Computed values

cubic LaY$_3$O$_6$ (#206), electron transport by HSE06 with spin–orbit coupling → thermopower at 600 K for a doping level of 1e+18 cm⁻³ -514 μV/K, thermopower at 600 K for a doping level of 1e+19 cm⁻³ -319 μV/K, thermopower at 600 K for a doping level of 1e+20 cm⁻³ -149 μV/K, thermopower at 600 K for a doping level of 1e+21 cm⁻³ -58 μV/K
monoclinic RbGaH$_2$AsO$_4$F$_3$ (#15), p-type transport by HSE06 with spin–orbit coupling (remark: The holes are so heavy that they may hop rather than move in bands, which the calculation assumes) → thermopower at 600 K for a doping level of 1e+18 cm⁻³ 838 μV/K, thermopower at 600 K for a doping level of 1e+19 cm⁻³ 640 μV/K, thermopower at 600 K for a doping level of 1e+20 cm⁻³ 442 μV/K, thermopower at 600 K for a doping level of 1e+21 cm⁻³ 243 μV/K
tetragonal Na$_2$CdSnS$_4$ (#82), p-type transport by r²SCAN with spin–orbit coupling → thermopower at 600 K for a doping level of 1e+18 cm⁻³ 640 μV/K, thermopower at 600 K for a doping level of 1e+19 cm⁻³ 443 μV/K, thermopower at 600 K for a doping level of 1e+20 cm⁻³ 259 μV/K, thermopower at 600 K for a doping level of 1e+21 cm⁻³ 122 μV/K
tetragonal YSc(AsO$_4$)$_2$ (#119), p-type transport by r²SCAN with spin–orbit coupling → thermopower at 600 K for a doping level of 1e+18 cm⁻³ 822 μV/K, thermopower at 600 K for a doping level of 1e+19 cm⁻³ 623 μV/K, thermopower at 600 K for a doping level of 1e+20 cm⁻³ 426 μV/K, thermopower at 600 K for a doping level of 1e+21 cm⁻³ 237 μV/K
SmSF (P4/nmm), electrons by hybrid DFT (HSE06) → thermopower at 600 K for a doping level of 1e+18 cm⁻³ -471 μV/K, thermopower at 600 K for a doping level of 1e+19 cm⁻³ -276 μV/K, thermopower at 600 K for a doping level of 1e+20 cm⁻³ -107 μV/K
cubic ordered CdTe$_{0.875}$Se$_{0.125}$ (#216), electron transport by r²SCAN with spin–orbit coupling → thermopower at 600 K for a doping level of 1e+18 cm⁻³ -291 μV/K, thermopower at 600 K for a doping level of 1e+19 cm⁻³ -125 μV/K
orthorhombic SrAl$_2$Se$_4$ (#66), p-type transport by HSE06 with spin–orbit coupling → thermopower at 600 K for a doping level of 1e+18 cm⁻³ 693 μV/K, thermopower at 600 K for a doping level of 1e+19 cm⁻³ 494 μV/K, thermopower at 600 K for a doping level of 1e+20 cm⁻³ 298 μV/K, thermopower at 600 K for a doping level of 1e+21 cm⁻³ 113 μV/K
CuInTeS (R3m), holes by r²SCAN with spin–orbit coupling (remark: The undoped crystal's own electrons and holes change the coefficient by 10 μV/K or more up to 10²¹ per cm³ at 300 K, up to 10²¹ at 600 K and up to 10²¹ at 900 K, and the second set's often at heavier doping and lower temperature too. Those values, of which some even have their sign reversed, hang on the overlap, and on giving electrons and holes the same relaxation time. r2SCAN can close a real gap. HSE06 gives these bands no gap) → thermopower at 600 K for a doping level of 1e+18 cm⁻³ -30 μV/K, thermopower at 600 K for a doping level of 1e+19 cm⁻³ -29 μV/K, thermopower at 600 K for a doping level of 1e+20 cm⁻³ -26 μV/K, thermopower at 600 K for a doping level of 1e+21 cm⁻³ 21 μV/K
monoclinic Ag$_2$SiSe$_3$ (#14), p-type transport by HSE06 with spin–orbit coupling → thermopower at 600 K for a doping level of 1e+18 cm⁻³ 690 μV/K, thermopower at 600 K for a doping level of 1e+19 cm⁻³ 492 μV/K, thermopower at 600 K for a doping level of 1e+20 cm⁻³ 296 μV/K, thermopower at 600 K for a doping level of 1e+21 cm⁻³ 115 μV/K
rhombohedral Ba$_3$W$_2$O$_9$ (#166), electron transport by r²SCAN with spin–orbit coupling → thermopower at 600 K for a doping level of 1e+18 cm⁻³ -628 μV/K, thermopower at 600 K for a doping level of 1e+19 cm⁻³ -430 μV/K, thermopower at 600 K for a doping level of 1e+20 cm⁻³ -240 μV/K, thermopower at 600 K for a doping level of 1e+21 cm⁻³ -98 μV/K
hexagonal BaGaAsO (#186), p-type transport by r²SCAN with spin–orbit coupling → thermopower at 600 K for a doping level of 1e+18 cm⁻³ 539 μV/K, thermopower at 600 K for a doping level of 1e+19 cm⁻³ 346 μV/K, thermopower at 600 K for a doping level of 1e+20 cm⁻³ 188 μV/K, thermopower at 600 K for a doping level of 1e+21 cm⁻³ 77 μV/K
monoclinic KLiSi$_2$O$_5$ (#4), electron transport by r²SCAN with spin–orbit coupling → thermopower at 600 K for a doping level of 1e+18 cm⁻³ -496 μV/K, thermopower at 600 K for a doping level of 1e+19 cm⁻³ -301 μV/K, thermopower at 600 K for a doping level of 1e+20 cm⁻³ -126 μV/K
orthorhombic BaSrMgBi$_2$ (#36), p-type transport by HSE06 with spin–orbit coupling → thermopower at 600 K for a doping level of 1e+18 cm⁻³ 217 μV/K, thermopower at 600 K for a doping level of 1e+19 cm⁻³ 246 μV/K, thermopower at 600 K for a doping level of 1e+20 cm⁻³ 116 μV/K
triclinic ZnV$_2$O$_6$ (#2), electron transport by r²SCAN with spin–orbit coupling → thermopower at 600 K for a doping level of 1e+18 cm⁻³ -765 μV/K, thermopower at 600 K for a doping level of 1e+19 cm⁻³ -567 μV/K, thermopower at 600 K for a doping level of 1e+20 cm⁻³ -369 μV/K, thermopower at 600 K for a doping level of 1e+21 cm⁻³ -174 μV/K
tetragonal ThOS (#129), electron transport by HSE06 with spin–orbit coupling → thermopower at 600 K for a doping level of 1e+18 cm⁻³ -485 μV/K, thermopower at 600 K for a doping level of 1e+19 cm⁻³ -289 μV/K, thermopower at 600 K for a doping level of 1e+20 cm⁻³ -117 μV/K
monoclinic NH$_4$BAsO$_4$F (#9), electron transport by r²SCAN with spin–orbit coupling → thermopower at 600 K for a doping level of 1e+18 cm⁻³ -530 μV/K, thermopower at 600 K for a doping level of 1e+19 cm⁻³ -333 μV/K, thermopower at 600 K for a doping level of 1e+20 cm⁻³ -152 μV/K, thermopower at 600 K for a doping level of 1e+21 cm⁻³ -40 μV/K